Task: estimate the r2SCAN + spin-orbit coupling + Boltzmann transport with a constant mean free path result for rocksalt YTe (Fm-3m) (r2SCAN-relaxed structure) (remark: the same calculation in r2SCAN missed its lab check; without dispersion, so weakly bound layers or chains may lie too far apart; the lattice has imaginary phonons at 295 K in one or more functionals).
Answer: 295 K ordinary Hall coeff. (low field, − for electrons, + for holes) -2.88 ×10⁻¹⁰ m³/C

Task: estimate the r2SCAN + Boltzmann transport with a constant mean free path result for Heusler Cu$_{2}$TiIn (r2SCAN-relaxed structure) (remark: this method missed its lab check).
Answer: 295 K ordinary Hall coeff. (low field, − for electrons, + for holes) -2.25 ×10⁻¹⁰ m³/C

Q: What does HSE06 + Boltzmann transport with a constant relaxation time give for LaMgGa (P-62m) (r2SCAN structure) (remark: the same calculation in r2SCAN missed its lab check on Hall coefficients for a constant mean free path; its Fermi surface is small, so slight doping could change this greatly; so anisotropic that a polycrystal's value can lie far from the mean)?
A: The low-field Hall coefficient R$_{0}$ for H ∥ a at T = 295 K is -210 ×10⁻¹⁰ m³/C, the 295 K low-field ordinary Hall coefficient (B along c, electrons negative, holes positive) is 286 ×10⁻¹⁰ m³/C and the ordinary ⟨R$_{H}$⟩ (295 K, B → 0, orientation average) is -44.4 ×10⁻¹⁰ m³/C.

Task: estimate the r2SCAN + Boltzmann transport with a constant mean free path result for NaCu$_{4}$Sb$_{2}$ (R-3m) (r2SCAN-relaxed structure) (remark: this method missed its lab check; the mean Hall coefficient's sign depends on the scattering that is assumed; so anisotropic that a polycrystal's value can lie far from the mean; numerically unsure, as it hardly conducts in one direction).
Answer: low-field Hall coefficient R$_{0}$ for H ∥ a at T = 295 K 18.9 ×10⁻¹⁰ m³/C, 295 K low-field ordinary Hall coefficient (B along c, electrons negative, holes positive) 4.90 ×10⁻¹⁰ m³/C and ordinary ⟨R$_{H}$⟩ (295 K, B → 0, orientation average) 14.2 ×10⁻¹⁰ m³/C

Task: estimate the LAK + Boltzmann transport with a constant relaxation time result for B2 PdBe (r2SCAN-relaxed structure) (remark: the same calculation in r2SCAN missed its lab check on Hall coefficients for a constant mean free path; the lattice has imaginary phonons at 295 K in one or more functionals; the mean Hall coefficient's sign depends on the scattering that is assumed).
Answer: 295 K ordinary Hall coeff. (low field, − for electrons, + for holes) 0.645 ×10⁻¹⁰ m³/C

Task: estimate the HSE06 + Boltzmann transport with a constant relaxation time result for WGe$_{2}$ (Pnma) (DFT-r2SCAN optimised structure, b$_{0}$ < a$_{0}$ < c$_{0}$) (remark: the same calculation in r2SCAN missed its lab check on Hall coefficients for a constant mean free path; a component's sign depends on the scattering that is assumed).
Answer: low-field Hall coefficient R$_{0}$ for H ∥ a at T = 295 K -2.14 ×10⁻¹⁰ m³/C, weak-field ordinary Hall coefficient at 295 K with the magnetic field along the b axis -84.6 ×10⁻¹⁰ m³/C, 295 K low-field ordinary Hall coefficient (B along c, electrons negative, holes positive) -73.1 ×10⁻¹⁰ m³/C and ordinary ⟨R$_{H}$⟩ (295 K, B → 0, orientation average) -53.3 ×10⁻¹⁰ m³/C

Task: estimate the r2SCAN + spin-orbit coupling + Boltzmann transport with a constant mean free path result for cubic Laves phase NbBe$_{2}$ (r2SCAN-relaxed structure) (remark: the same calculation in r2SCAN missed its lab check).
Answer: 295 K ordinary Hall coeff. (low field, − for electrons, + for holes) 3.42 ×10⁻¹⁰ m³/C

Q: What does HSE06 + Boltzmann transport with a constant relaxation time give for YMgZn (P-62m) (r2SCAN structure) (remark: the same calculation in r2SCAN missed its lab check on Hall coefficients for a constant mean free path; so anisotropic that a polycrystal's value can lie far from the mean)?
A: The low-field Hall coefficient R$_{0}$ for H ∥ a at T = 295 K is 1.71 ×10⁻¹⁰ m³/C, the 295 K low-field ordinary Hall coefficient (B along c, electrons negative, holes positive) is 13.8 ×10⁻¹⁰ m³/C and the ordinary ⟨R$_{H}$⟩ (295 K, B → 0, orientation average) is 5.72 ×10⁻¹⁰ m³/C.